First-principles data

Formula  Space group  Method  Calculated band-gap energy [eV]
FeCo₃Ag  #63  HISS  0.00